r2SCAN+rVV10 predicts that P-4m2 CdZnTe2 (100) [zincblende (110)] with a Cmcm SrSn (111) overlayer (remark: this method failed a lab check: work of separation) has a work of separation W_sep of 0.81 J m⁻².

r2SCAN+rVV10 gives Fm-3m HfC(100) on Cmc21 BaZnF4(010) (remark: this method failed a lab check: work of separation) a work of separation W_sep of 0.68 J m⁻².